DFT results

HSE predicts that Ca5Al2P6 [Pbam, No. 55] has a calculated least direct gap of 1.19 eV and a calculated band gap with spin-orbit coupling of 1.19 eV.
HSE predicts that Na3FeSiO4(BO3) [P2_1/m, No. 11] has a calculated least direct gap of 1.54 eV.
HSE predicts that Ba4Nb2TeO12 [R3m] has a calculated least direct gap of 4.47 eV, a calculated band gap with spin-orbit coupling of 4.42 eV and a calculated least direct gap with spin-orbit coupling of 4.44 eV.
HSE predicts that HfTcFeSb [F-43m, No. 216] has a calculated least direct gap of 1.21 eV, a calculated band gap with spin-orbit coupling of 1.21 eV and a calculated least direct gap with spin-orbit coupling of 1.21 eV.
r²SCAN+rVV10 predicts that KAgHg2Cl8 [P-1] has a calculated least direct gap of 1.14 eV and a calculated band gap with spin-orbit coupling of 1.03 eV.
r²SCAN+rVV10 predicts that Sc2Te3 [Fdd2, No. 43] has a calculated least direct gap of 0.65 eV and a calculated band gap with spin-orbit coupling of 0.37 eV.
HSE gives PbPu(AsO4)2 [C2/m] a calculated least direct gap of 3.25 eV.
HSE predicts that NaMnAlF6 [P-31c, No. 163] has a calculated least direct gap of 6.47 eV.